Calculated properties

A neutral vacant In site (next to 4 As) in ordered In0.5Ga0.5P0.25As0.75 in P3m1 (32-atom cell, chemical potentials of the pure elements) was studied in MS2 (remark: doubtful: it includes the strain energy of another functional's geometry), where its formation energy equals 2.90 eV.
Within PBEsol, the (0001) surface of palladium nickel antimonide (Pd3NiSb8) in R-3 (t_film = 11.1 Å) is found to have a surface energy of 0.98 J/m2.